Simulation summary

Ba3In2Si2 (Immm, no. 71) / r²SCAN / plasma frequency 2.09 eV / rms Fermi velocity 3.78 ×10⁵ m/s / resistivity times mean free path 45.1 ×10⁻¹⁶ Ω m² / lowest plasma frequency 0.69 eV / highest plasma frequency 2.93 eV / resistivity times mean free path along best axis 23.3 ×10⁻¹⁶ Ω m²